DFT results

At the HSE level, LuScS2F2 (Imma) shows an average distance between Lu and its 4 nearest neighbours of 2.363 Å.